Computed values

With DFT-r2SCAN, we obtain for strontium gallate (space group Pnma) a lattice thermal conductivity in its best direction at 600 K by the Boltzmann equation in r2SCAN of 3.85 W/(m K).
Calculations on Cu2SSe3SiZn (space group Cm) (temperature: 600) with DFT-r2SCAN yield a lattice thermal conductivity in its best direction at 600 K by the Boltzmann equation in r2SCAN of 2.61 W/(m K), a mean lattice thermal conductivity with one isotope of each element at 600 K by the Boltzmann equation in r2SCAN of 2.53 W/(m K), a share of the heat-carrying phonons' scattering that is by four-phonon collisions at 600 K by the Boltzmann equation in r2SCAN of 18.8 %, a free path beyond which half of the heat is carried at 600 K by the Boltzmann equation in r2SCAN of 81.0 nm, a lattice thermal conductivity along a at 600 K by the Boltzmann equation in r2SCAN of 2.59 W/(m K) and a lattice thermal conductivity along b at 600 K by the Boltzmann equation in r2SCAN of 2.44 W/(m K).
Calculations on MgAl2O4 spinel (space group Fd-3m) with DFT-r2SCAN yield a lattice thermal conductivity in its best direction at 600 K by the Boltzmann equation in r2SCAN of 15.44 W/(m K).